rev-vdW-DF2 gives CH3CCHC* dissociation to CH2CCHC* + H* at the (100) surface of iridium a length of the breaking C-H bond in the transition state of 1.53 Å, an abs(ν_imag) at the TS, rigid slab of 832 1/cm, a net QTAIM charge on the adsorbate in the transition state of -0.43 e and a ZPE correction to the forward barrier of -0.16 eV.